Simulation summary

formula & case & method & remark & result \\
\hline
N on O's site in amorphous InGaZnO4 of low density (5.53 g/cm³) & at an O site originally bonded to Ga at 1.90 Å, In at 2.25 Å, In at 2.25 Å, In at 2.32 Å & HSE06 (relaxed in HSE06) & a learned potential made the glass; not checked against measurements, and a related check on crystals missed; one site in one model & O vacancy filling energy relative to ½N2 (q = 0 empty, q = -1 filled, EF at the CBM, negative if exothermic) 1.86 eV; O vacancy filling energy relative to ½N2 (q = +2 empty, q = -1 filled, EF at the CBM, negative if exothermic) 1.10 eV \\
adsorbate-free Ru(0001) & F atom (bonded to 3 Ru of the surface; one of 2 alike) of the adsorbed product of the step WF5* → WF4* + F* (earlier: WF6 dissociates at its bond to F), surface coverage 0.99 nm⁻² & r2SCAN ΔSCF on r2SCAN+rVV10 geometries & not checked against measurements; the product may have lower forms & F 1s binding energy shift relative to F bonded to W in gas-phase WF6 (work function of the adsorbate-free surface added) -5.23 eV; F 1s initial-state shift vs. W-bound F in WF6(g), adsorbate-free surface work function added -1.66 eV; core-hole screening part of the F 1s CLS relative to F bonded to W in an isolated WF6 molecule, with the pre-adsorption surface work function added to the binding energy -3.57 eV \\
CF3COOH adsorbed on Mo(110), with half a layer of O in threefold hollows (2×1) & coverage 0.89 per nm², reacted: split into C2O2F3 (on Mo) and H (on Mo), 1 O-H bond opened & vdW-DF2 & not checked against measurements; other products may be lower & ΔE_ads, reactive, from the gas phase (exothermic < 0) -1.12 eV \\
H-terminated Si(100)-(2×1), one H per dimer atom & etch step (*O)(*Si)(*SiH)SiF + HF(g) → (*O)(*Si)SiF2 + *SiH2 (HF breaking the Si-Si dimer bond; O inserted in one of its back bonds), periodic surface cell, 1.18 nm² in area & ωB97M-V//r2SCAN+rVV10 with a CCSD(T) cluster correction & not checked against measurements & adsorption energy before reaction (negative if bound) -0.34 eV; reaction energy referenced to the separated reactants -1.95 eV \\
amorphous SiO2 with 4.1 Si-CH3 per nm² & reaction MoCl5 → MoCl4(CH3)* + Cl* (in which the surface's Si-C bond parts, with what it took from the surface in brackets), 1.45 nm² cell & r2SCAN+rVV10 & this method missed its lab check on barriers; may include the release of crowding strain; one patch of a glass that a learned potential made; the slab may have a lower form & activation barrier from the adsorbed state 2.15 eV; transition-state energy referenced to the reactants at infinite separation 1.63 eV \\
a-HfO2 (6.7 OH/nm²) & reaction C4H10O3P* + H2O → BuPO3H2 + OH* at a full inhibitor layer of butylphosphonic acid (bound by BuPO3H2 + OH* → PC4H10O3* + H2O; 3.3 per nm²), A = 1.19 nm², P = 10 Pa & transition-state theory on ωB97M-V//r2SCAN+rVV10 & r2SCAN+rVV10 missed its lab check on layers' densities and losses; one patch of a glass that a learned potential made; the saddle may be that of another motion & base-10 logarithm of the reverse rate coefficient in s⁻¹ at 250 °C 11.9; log10 γ (γ = reaction probability per collision) at 250 °C -17.6 \\
an isolated pair of neutral N and Sb atoms & lowest electronic state found, head-on collision, by centre-of-mass energy & scalar-relativistic MP2 & not checked against measurements & minimum internuclear distance at a collision energy of 1000 eV 0.4528 Å; minimum internuclear distance at a collision energy of 3000 eV 0.2891 Å \\
Al-doped antipolar orthorhombic Pbca Hf0.5Zr0.5O2 with 6.25% Al on the cation sites and 1.56% charge-compensating O vacancies on the O sites & +3% biaxial strain relative to the polar phase's (001) plane, lowest-energy orientation for this phase, one Hf15Zr15Al2O63 SQS cell & r2SCAN+rVV10 & not checked against measurements & excess energy over the monoclinic thin film 89.6 meV per formula unit \\
hydroxylated (111) surface of bixbyite In2O3 with a bridging OH density of 3.4 nm⁻² & band of the bend of OH bonded to three In (the higher in wavenumber of 2 such; one mode per cell) at the reacting site after the step O-H* + HfCl4 → O-HfCl3* + HCl, computational cell 1.8 nm² in area & rev-vdW-DF2 & not checked against measurements; noisy force constants; the product may have lower forms & infrared intensity I⊥ (per cell, field perpendicular to the surface plane) 18 km/mol \\
antipolar orthorhombic (Pbca) HfO2 with Al on 12.5% of the cation sites and F on 6.25% of the anion sites & stress-free, one quasi-random Hf28Al4O60F4 cell & DFT-PBEsol & not checked against measurements & shortest cell edge in the pseudocubic setting 4.983 Å; middle pseudocubic lattice parameter 5.021 Å; longest pseudocubic lattice constant 5.206 Å \\
solid Ru(C5H4F)2 (C5H4F has SMILES Fc1cc[cH-]c1) & molecular solid in P21/c, primitive cell of 4 formula units, assumed to pack like the corresponding iron compound & rev-vdW-DF2 & this method missed its lab check on differences between like compounds; this functional's sublimation energies depend on the pseudopotentials & sublimation energy excluding zero-point and thermal contributions 97.4 kJ mol⁻¹; enthalpy of sublimation at 298 K 91.6 kJ mol⁻¹; energy required to separate the crystal into isolated molecules frozen at their crystal geometry 100.4 kJ mol⁻¹; single-molecule energy change on optimisation in vacuo from the solid-state geometry -3.0 kJ mol⁻¹ \\
amorphous oxide with a metal composition of In:Ga:Zn = 2:2:1 & Ga atom (bonded to 4 O; 2.34 Å from the defect) at interstitial H (charge -1; as a hydroxyl; nearest metals Ga at 2.3 Å, In at 2.7 Å, Ga at 2.9 Å, In at 2.9 Å and Ga at 2.9 Å) & DFT (r2SCAN) & such values missed their lab check; a learned potential made the glass; metals trap two of the electrons, and in HSE06 such forms are almost never as stable as charge +1 & C_Q(⁷¹Ga) 15.2 MHz; electric-field-gradient (EFG) asymmetry η 0.88 \\